crystal; symmetry; functional; result
ZrTi2NiPd3As4; Pm; r2SCAN; "quadrupole coupling size (Ni) 14.4 MHz; highest NQR line (Ni) 7.24 MHz"
CaMn2O2(PO4)2; Fddd; r2SCAN+U; mean spins with what they induce (Mn) 3 μB